Simulation summary

Calculations on Pt at the Σ13 (431)[-111] STGB in bcc Mo (substituting for Mo 3.5 Å from the boundary plane, one solute atom per 1.01 nm²) with r²SCAN (remark: this method missed its lab check) yield an impurity segregation energy with respect to the substitutional position in bulk Mo (negative = attractive) of -0.26 eV.
Calculations on In at the coincidence-site interface joining Mo(110) to TiN(001) (substituting for Mo 3.2 Å from the interface plane, one solute atom per 0.84 nm², matched at 12:10 surface cells, rotated by 26.2°, TiN strained by -1.9% and -4.1%) with r²SCAN (remark: not checked against measurements; an idealized interface, with no sites tried inside the TiN) yield an impurity segregation energy with respect to the substitutional position in bulk Mo (negative = attractive) of -0.52 eV.